Simulation summary

When Pd2CoSc5 in Pbam, orthorhombic is calculated with r²SCAN, the formation energy per atom is -0.52 eV per atom.
We ran r2SCAN+rVV10 on UCr2K3Te6 in C2/m, monoclinic and found that its formation energy per atom is -0.93 eV per atom.